DFT results

AlN, palladium substituting for aluminum (Pd(Al)), charge 0, spin 3/2, about C3v symmetry, nucleus: N with 3 Al at 1.86 to 1.88 Å and 1 Pd at 2.08 Å, 2.08 Å from the atom with the most spin, mean of 4 alike by DFT-HSE06 -> ¹⁴N A-tensor eigenvalue of smallest magnitude 3.91 MHz, ¹⁴N A-tensor eigenvalue of intermediate magnitude 4.43 MHz, largest-magnitude principal value of the ¹⁴N hyperfine tensor 16.4 MHz, part of the ¹⁴N hyperfine constant a_iso due to core-electron spin polarization -5.28 MHz
h-BN (P63/mmc), Al on B's site next to Si on B's site, at the measured lattice, charge 0, spin 1/2, about C1 symmetry, nucleus: N with 3 B at 1.44 to 1.45 Å, 3.76 Å from the atom with the most spin by DFT-HSE06 -> ¹⁴N A-tensor eigenvalue of smallest magnitude 2.10 MHz, ¹⁴N A-tensor eigenvalue of intermediate magnitude 2.17 MHz, largest-magnitude principal value of the ¹⁴N hyperfine tensor 3.68 MHz, part of the ¹⁴N hyperfine constant a_iso due to core-electron spin polarization -0.34 MHz